Simulation summary

Task: estimate the r2SCAN+U result for rhombohedral KNiP3O9 (R3, No. 146).
Answer: 11 component of the elastic stiffness tensor in Voigt notation 91.7 GPa, 12 component of the elastic stiffness tensor in Voigt notation 31.6 GPa, 13 component of the elastic stiffness tensor in Voigt notation 8.4 GPa, 33 component of the elastic stiffness tensor in Voigt notation 89.6 GPa, 44 component of the elastic stiffness tensor in Voigt notation 39.9 GPa and 14 component of the elastic stiffness tensor in Voigt notation 1.0 GPa

Task: estimate the r2SCAN+U result for monoclinic In3UBr6 (P21/c, No. 14).
Answer: saturation magnetization 0.094 T

Q: What does r2SCAN+rVV10 give for orthorhombic Ba5In2P6 (Pbam, No. 55)?
A: The formation energy from the elements is -1.1 eV atom⁻¹.

Task: estimate the hybrid DFT (HSE06) result for trigonal RbInPaCl6 (P-31c, No. 163).
Answer: calculated energy band gap 3.3 eV

Task: estimate the DFT (r2SCAN) result for orthorhombic Pd3GaSn2 (Cmcm, No. 63).
Answer: Pd 4d electron count per atom (filled states) 9.3, band center ε_4d − EF of occupied Pd states -3.55 eV, Ga 4s electron count per atom (filled states) 1.3, band center ε_4s − EF of occupied Ga states -6.48 eV, Ga 4p electron count per atom (filled states) 1.9 and band center ε_4p − EF of occupied Ga states -3.38 eV

Task: estimate the r2SCAN+rVV10 result for monoclinic La6AsTe5 (C2/m, No. 12).
Answer: 11 component of the elastic stiffness tensor in Voigt notation 99.4 GPa, 12 component of the elastic stiffness tensor in Voigt notation 33.4 GPa, 13 component of the elastic stiffness tensor in Voigt notation 50.3 GPa, 22 component of the elastic stiffness tensor in Voigt notation 98.9 GPa, 23 component of the elastic stiffness tensor in Voigt notation 50.0 GPa and 33 component of the elastic stiffness tensor in Voigt notation 81.3 GPa

Q: What does DFT (r2SCAN) give for pyrochlore lanthanum dititanate?
A: The band gap pressure coefficient is 14.6 meV/GPa, the calculated volume deformation potential of the band gap aV is -2.77 eV, the calculated direct-gap volume deformation potential aV is -2.77 eV and the hydrostatic bulk modulus is 189 GPa.

Q: What does DFT (r2SCAN) give for Ni4CuN (C2/c)?
A: The Vzz at the Cu nucleus is 0.68 ×10²¹ V/m², the asymmetry parameter η of the Cu EFG tensor is 0.11, the magnitude of e²qQ/h at the Cu site is 3.63 MHz, the position of the highest-frequency peak in the copper NQR spectrum is 1.82 MHz, the Vzz at the N nucleus is -0.80 ×10²¹ V/m² and the asymmetry parameter η of the N EFG tensor is 0.67.

Q: What does DFT (r2SCAN) give for tetragonal SrLa3Ge8 (P-4m2, No. 115)?
A: The resistivity–mean free path product along the worst axis is 23.7 ×10⁻¹⁶ Ω m².

Q: What does DFT (r2SCAN) give for rhombohedral SrNiZn2 (R-3m, No. 166)?
A: The Fermi-level DOS projected onto Sr 4d orbitals (per eV per Sr atom) is 0.59, the Fermi-level DOS projected onto Ni 3d orbitals (per eV per Ni atom) is 0.37 and the Fermi-level DOS projected onto Zn 3d orbitals (per eV per Zn atom) is 0.012.

Q: What does DFT (r2SCAN) give for tetragonal Rh2Ir9Pt (P4/mmm, No. 123)?
A: The avg. Im ε_inter for λ from 800 to 2500 nm is 58.

Task: estimate the DFT (r2SCAN) result for trigonal NiIr2 (P-3m1, No. 164).
Answer: distance between the nearest nickel and iridium atoms 2.58 Å

Task: estimate the DFT (r2SCAN) result for BaAg4In4 (P42/nmc).
Answer: unscreened Drude plasma frequency ħω_p 4.51 eV, lowest principal unscreened plasma frequency 3.82 eV, lowest volume plasmon energy Ep 9.32 eV, plasmonic quality factor −ε1/ε2 at 633 nm 0.67, solar absorptance of an opaque sample 29 % and luminous transmittance of a 10 nm thick film 24 %

Task: estimate the DFT (r2SCAN) result for Na2CuF4 (P21/c).
Answer: 11 component of the elastic stiffness tensor in Voigt notation 84.8 GPa, 12 component of the elastic stiffness tensor in Voigt notation 41.4 GPa, 13 component of the elastic stiffness tensor in Voigt notation 35.0 GPa, 22 component of the elastic stiffness tensor in Voigt notation 79.4 GPa, 23 component of the elastic stiffness tensor in Voigt notation 36.6 GPa and 33 component of the elastic stiffness tensor in Voigt notation 106 GPa

Task: estimate the r2SCAN+rVV10 result for the 193Ir Mössbauer effect in orthorhombic CsRb2IrBr6 (Pmmn, No. 59).
Answer: Ir isomer shift relative to Ir metal -2.02 mm/s

Task: estimate the r2SCAN+rVV10 result for hexagonal Cs4Rb2SbAs (P-6m2, No. 187).
Answer: hole effective mass in the ab plane 1.9 m0 and c-axis hole effective mass 1.9 m0